Computed values

## gas-phase ion-pair formation e⁻ + ZrCl(OMe)3 → ZrCl(OMe)2⁺ + OCH3⁻ + e⁻
B2GP-PLYP-D3(BJ)//ωB97X-D3(BJ) results
remark: not checked against measurements
thermochemical threshold Eth(0 K): 9.89 eV

## the gas-phase dissociative ionization e⁻ + BrF3 → BrF2⁺ + F + 2 e⁻
B2GP-PLYP-D3(BJ)//ωB97X-D3(BJ) results
remark: not checked against measurements
thermochemical threshold Eth(0 K): 12.83 eV

## SiH⁻ + OH channel of dissociative attachment to SiH(OH) in the gas phase
r²SCAN-D4//ωB97X-D3(BJ) results
remark: not checked against measurements
thermochemical threshold Eth(0 K): 3.52 eV

## gas-phase reaction e + ReOF3 → ReOF2 + F⁺ + 2e
PBE0-D3(BJ)//ωB97X-D3(BJ) results
remark: not checked against measurements
thermochemical threshold Eth(0 K): 21.54 eV

## H⁻ formation from gaseous SiH3 by electron-induced ion-pair dissociation, leaving SiH2⁺
PBE0-D3(BJ)//ωB97X-D3(BJ) results
remark: not checked against measurements
thermochemical threshold Eth(0 K): 11.38 eV

## dissociative electron ionization of gaseous GeH2(CF3) to GeH2⁺ (as an ion–neutral complex), CF3 and 2 electrons
ωB97M-V//ωB97X-D3(BJ) results
remark: not checked against measurements
thermochemical threshold Eth(0 K): 10.81 eV

## gas-phase dissociative electron attachment e⁻ + InMe(OSiH3) → InMe + SiH3O⁻
r²SCAN-D4//ωB97X-D3(BJ) results
remark: not checked against measurements
thermochemical threshold Eth(0 K): -0.28 eV

## gas-phase dissociative attachment (e + P(OH)2 → OH⁻ + P(OH))
PBE0-D3(BJ)//ωB97X-D3(BJ) results
remark: not checked against measurements
thermochemical threshold Eth(0 K): 2.41 eV